Calculated properties

We ran PBEsol on a neutral vacancy on the nickel sublattice (V_Ni) in nickel disilicide (NiSi2) (space group Fm-3m) (supercell of 24 atoms) and found that its average outward breathing displacement of the defect's nearest neighbours is -0.094 Å and its greatest distance moved by any host atom is 0.094 Å. When neutral antisite selenium on the tin sublattice (Se_Sn) in Se4 Sn1 Zr1 (space group Imma) (supercell of 24 atoms) is calculated with PBE, the average outward breathing displacement of the defect's nearest neighbours is -0.083 Å and the greatest distance moved by any host atom is 0.153 Å.